- ordered Si$_{0.5}$Ge$_{0.5}$ [C2/c, monoclinic]: PBEsol mean atomic volume 21.3 Å³/atom